Calculated properties

Formula & System & Functional & Remark & Isotropic ¹⁷O hyperfine coupling [MHz] & Principal ¹⁷O hyperfine value (smallest in size) [MHz] & Principal ¹⁷O hyperfine value (middle in size) [MHz] & Principal ¹⁷O hyperfine value (largest in size) [MHz] \\
\hline
amorphous InGaZnO4 of low density (5.24 g/cm³) & O atom (neighbours Ga at 1.82 Å (which has 3 O), In at 2.09 Å (5 O), In at 2.14 Å (5 O); 3.21 Å from the defect) at an O vacancy holding one H (charge 0; as H on metal; the missing O was bonded to 1 Ga and 2 Zn; nearest metals Ga at 1.7 Å, Zn at 1.8 Å, Zn at 1.8 Å, In at 3.1 Å and Zn at 3.5 Å) & HSE06 on r2SCAN geometries & not checked against measurements; a learned potential made the glass; it may ionize in a larger cell; this form is never the stable one in HSE06 & -37.2 & -29.6 & -30.1 & -52.0 \\